Calculated properties

Calculations on Mn₂Rh₄GaAl (P4/mmm) with r2SCAN meta-GGA yield a zz component of the Al electric-field-gradient tensor in its principal axis system of 0.13 ×10²¹ V/m², a ηQ(Al) of 0.47, a magnitude of the Al quadrupole coupling constant of 0.447 MHz and a highest Al NQR frequency of 0.129 MHz.
Calculations on RbCeTe₄ (P4/nbm) with r²SCAN+rVV10 yield a zz component of the Rb electric-field-gradient tensor in its principal axis system of -1.63 ×10²¹ V/m², a ηQ(Rb) of 0.00, a magnitude of the Rb quadrupole coupling constant of 5.26 MHz, a highest Rb NQR frequency of 2.63 MHz, a zz component of the Te electric-field-gradient tensor in its principal axis system of 71.8 ×10²¹ V/m² and a ηQ(Te) of 0.16.
With r²SCAN+U, we obtain for NiGa₂GeO₆ (C2/c) a zz component of the Ni electric-field-gradient tensor in its principal axis system of 1.67 ×10²¹ V/m², a ηQ(Ni) of 0.20, a magnitude of the Ni quadrupole coupling constant of 6.55 MHz, a highest Ni NQR frequency of 3.30 MHz, a zz component of the Ga electric-field-gradient tensor in its principal axis system of -5.58 ×10²¹ V/m² and a ηQ(Ga) of 0.69.
With r²SCAN+rVV10, we obtain for Li₃Pb₂PaSe₆ (C2/m) a zz component of the Pb electric-field-gradient tensor in its principal axis system of 1.54 ×10²¹ V/m², a ηQ(Pb) of 0.84, a zz component of the Pa electric-field-gradient tensor in its principal axis system of -2.65 ×10²¹ V/m² and a ηQ(Pa) of 0.91.
With r2SCAN meta-GGA, we obtain for CuAlS₂ (P4̄m2) a zz component of the Cu electric-field-gradient tensor in its principal axis system of -1.88 ×10²¹ V/m², a ηQ(Cu) of 0.00, a magnitude of the Cu quadrupole coupling constant of 9.98 MHz, a highest Cu NQR frequency of 4.99 MHz, a zz component of the Al electric-field-gradient tensor in its principal axis system of 0.63 ×10²¹ V/m² and a ηQ(Al) of 0.00.
With r²SCAN+rVV10, we obtain for Na₃AgU₂Se₆ (C2/m) a zz component of the Ag electric-field-gradient tensor in its principal axis system of 1.91 ×10²¹ V/m² and a ηQ(Ag) of 0.02.
With r2SCAN meta-GGA, we obtain for Eu₂(AsO₄)(CO₃) (P1̄) a zz component of the C electric-field-gradient tensor in its principal axis system of 3.05 ×10²¹ V/m², a ηQ(C) of 0.14, a zz component of the As electric-field-gradient tensor in its principal axis system of 3.39 ×10²¹ V/m², a ηQ(As) of 0.90, a magnitude of the As quadrupole coupling constant of 25.5 MHz and a highest As NQR frequency of 14.3 MHz.
With r²SCAN+rVV10, we obtain for Ba₂SnTe₂Se₂ (P2₁/m) a zz component of the Sn electric-field-gradient tensor in its principal axis system of -1.93 ×10²¹ V/m², a ηQ(Sn) of 0.36, a zz component of the Se electric-field-gradient tensor in its principal axis system of 28.3 ×10²¹ V/m² and a ηQ(Se) of 0.08.
With r2SCAN meta-GGA, we obtain for YCo₄Si₆ (I4̄2m) a zz component of the Y electric-field-gradient tensor in its principal axis system of 11.8 ×10²¹ V/m², a ηQ(Y) of 0.00, a zz component of the Co electric-field-gradient tensor in its principal axis system of -3.60 ×10²¹ V/m², a ηQ(Co) of 0.07, a magnitude of the Co quadrupole coupling constant of 36.5 MHz and a highest Co NQR frequency of 7.83 MHz.
With r²SCAN+rVV10, we obtain for RbTiSeS2 (P-1) a zz component of the Rb electric-field-gradient tensor in its principal axis system of 3.52 ×10²¹ V/m², a ηQ(Rb) of 0.17, a magnitude of the Rb quadrupole coupling constant of 11.4 MHz, a highest Rb NQR frequency of 5.71 MHz, a zz component of the Ti electric-field-gradient tensor in its principal axis system of 3.08 ×10²¹ V/m² and a ηQ(Ti) of 0.61.
Calculations on TiRhPtIn (I4̄m2) with r2SCAN meta-GGA yield a zz component of the Ti electric-field-gradient tensor in its principal axis system of -0.60 ×10²¹ V/m², a ηQ(Ti) of 0.00, a magnitude of the Ti quadrupole coupling constant of 3.59 MHz, a highest Ti NQR frequency of 0.769 MHz, a zz component of the Rh electric-field-gradient tensor in its principal axis system of -3.56 ×10²¹ V/m² and a ηQ(Rh) of 0.00.
Calculations on Fe2Pt4Cu3 (C2/m) with r2SCAN meta-GGA yield a zz component of the Fe electric-field-gradient tensor in its principal axis system of 2.52 ×10²¹ V/m² and a ηQ(Fe) of 0.63.
With r²SCAN+rVV10, we obtain for C4H3KN2O4 (C2/c) a zz component of the K electric-field-gradient tensor in its principal axis system of -1.72 ×10²¹ V/m², a ηQ(K) of 0.86, a magnitude of the K quadrupole coupling constant of 2.50 MHz and a highest K NQR frequency of 1.40 MHz.
Calculations on Nb2SiTe4 (P2/m) with r²SCAN+rVV10 yield a zz component of the Nb electric-field-gradient tensor in its principal axis system of -8.28 ×10²¹ V/m², a ηQ(Nb) of 0.23, a magnitude of the Nb quadrupole coupling constant of 64.1 MHz, a highest Nb NQR frequency of 10.6 MHz, a zz component of the Si electric-field-gradient tensor in its principal axis system of -7.50 ×10²¹ V/m² and a ηQ(Si) of 0.67.
Calculations on CoRhAsO₆ (P3̄1c) with r²SCAN+U yield a zz component of the Co electric-field-gradient tensor in its principal axis system of 7.38 ×10²¹ V/m², a ηQ(Co) of 0.00, a magnitude of the Co quadrupole coupling constant of 74.9 MHz, a highest Co NQR frequency of 16.1 MHz, a zz component of the Rh electric-field-gradient tensor in its principal axis system of 1.38 ×10²¹ V/m² and a ηQ(Rh) of 0.00.
With r²SCAN+rVV10, we obtain for SnAtCl (Pnma) a zz component of the Sn electric-field-gradient tensor in its principal axis system of -7.44 ×10²¹ V/m², a ηQ(Sn) of 0.72, a zz component of the At electric-field-gradient tensor in its principal axis system of -71.4 ×10²¹ V/m², a ηQ(At) of 0.07, a zz component of the Cl electric-field-gradient tensor in its principal axis system of 7.67 ×10²¹ V/m² and a ηQ(Cl) of 0.06.